* GdScSn in I4/mmm: PET-OMat-S (machine-learned potential) elastic stiffness c44 24.93 GPa, ν_VRH 0.266, longitudinal sound velocity v_l (polycrystalline) 3.793 km/s, aggregate shear-wave velocity V_S 2.143 km/s, θ_D from the mean sound velocity 235.4 K
* CsAcSe2 in P63/mmc: SevenNet-l3i5 (machine-learned potential) elastic stiffness c44 9.90 GPa, ν_VRH 0.300, longitudinal sound velocity v_l (polycrystalline) 2.691 km/s, aggregate shear-wave velocity V_S 1.439 km/s, θ_D from the mean sound velocity 140.8 K